Calculated properties

Task: estimate the SOGGA result for fluorite-type PtAl2 (space group Fm-3m).
Answer: density of states N(E) averaged over approximately E$_F$ ± 0.4 eV 0.390 states/eV per atom

Task: estimate the PET-OMat-S (machine-learned potential) result for the La$_2$AgSn$_2$ (100) surface (space group P4/mbm, tetragonal) (15.2 Å thick).
Answer: surface energy σ 0.82 J/m^2